Task: estimate the ωB97M-V//r²SCAN+rVV10 result for the reaction Al(NMe2)* + F* + HNMe2(g) → Al(NMe2)2* + HF(g) at a top Al atom (originally bonded to 5 F) on α-AlF3(11-20) (1.39 nm² cell) (remark: not checked against measurements; a state may be metastable).
Answer: reaction energy of the ligand's uptake 0.89 eV

Q: What does RPBE//r²SCAN+rVV10 give for the reaction Ga(OCH3)2* + F* + CH3OH(g) → Ga(OCH3)3* + HF(g) at a top Ga atom (originally bonded to 3 N and 3 F) on GaN(0001):F (3 F per 4 top Ga) (1.40 nm² cell) (remark: not checked against measurements; a state may be metastable; the polar slab has an unscreened field)?
A: The reaction energy of the ligand's uptake is 0.21 eV.

Q: What does HSE06-D3(BJ)//r²SCAN+rVV10 give for the reaction Pb* + F* + SiH4(g) → PbH* + SiH3F(g) at a top Pb atom (originally bonded to 7 F) on β-PbF2 (111) facet (1.35 nm² cell) (remark: not checked against measurements; may include a rearrangement of the surface)?
A: The reaction energy of the ligand's uptake is 0.80 eV.

Task: estimate the ωB97M-V//r²SCAN+rVV10 result for the reaction Sn* + F* + H2O(g) → Sn(OH)* + HF(g) at a top Sn atom (originally bonded to 6 F) on SnF4(001) surface (1.65 nm² cell) (remark: not checked against measurements).
Answer: reaction energy of the ligand's uptake 0.00 eV